Calculated properties

## BaCaAu2 (space group P4/mmm)
DFT-LDA results
near-Fermi-level density of states (DOS, window half-width ≈ 0.4 eV): 0.652 states/eV per atom

## monoclinic Co5Ga6 (space group C2/m, no. 12), neutral Va_{Ga} center (12-fold site), supercell size: 33 atoms
hybrid DFT (HSE06) results
near-Fermi-level density of states (DOS, window half-width ≈ 0.4 eV): 0.286 states/eV per atom

## AlGeTe3, Ga_{Ge} center in a sheet, 1 in every 4 substituted
DFT (PBEsol) results
near-Fermi-level density of states (DOS, window half-width ≈ 0.4 eV): 0.368 states/eV per atom

## monoclinic Zn3Al2Sn3N8 (space group Pm, no. 6), neutral Zn_{i} center, supercell size: 32 atoms
DFT-LDA results
near-Fermi-level density of states (DOS, window half-width ≈ 0.4 eV): 0.051 states/eV per atom

## B11 TiAg (space group P4/nmm), Cd substituting for Ti, 1 in 16
DFT (PBEsol) results
near-Fermi-level density of states (DOS, window half-width ≈ 0.4 eV): 0.635 states/eV per atom

## monoclinic PtV2Se6 (space group C2/m, no. 12), neutral vanadium self-interstitial, supercell size: 27 atoms
TM results
near-Fermi-level density of states (DOS, window half-width ≈ 0.4 eV): 0.468 states/eV per atom
spin polarization near EF: 41.35 %
total spin moment ms of the cell: 10.95 μ_B
largest atomic spin magnetic moment: 1.824 μ_B

## tetragonal SrAgAl6 (space group P4/mmm, no. 123), neutral Va_{Ag} center, supercell size: 32 atoms
DFT (r2SCAN) results
near-Fermi-level density of states (DOS, window half-width ≈ 0.4 eV): 0.275 states/eV per atom

## hexagonal Co3Si (space group P63/mmc, no. 194), Mn_{Co} center, 1 in every 18 substituted
r2SCAN+SOC results
near-Fermi-level density of states (DOS, window half-width ≈ 0.4 eV): 0.990 states/eV per atom
total spin moment ms of the cell: 22.77 μ_B
largest atomic spin magnetic moment: 2.831 μ_B
magnitude of the largest atomic orbital magnetic moment: 0.065 μ_B